Simulation summary

With r2SCAN, we obtain for tetragonal Ba2Pt4CuIn3 in P-4m2 a per-atom electron population of the occupied In(5s) states of 1.4, a centroid of the occupied In 5s PDOS (EF = 0) of -5.81 eV, a per-atom electron population of the occupied In(5p) states of 2.2 and a centroid of the occupied In 5p PDOS (EF = 0) of -3.08 eV. Calculations on orthorhombic Y3GaO6 in Cmc2_1 with r2SCAN yield a mean net atomic charge of Y from Bader analysis of 2.24 e, a mean net atomic charge of Ga from Bader analysis of 1.85 e and a mean net atomic charge of O from Bader analysis of -1.43 e.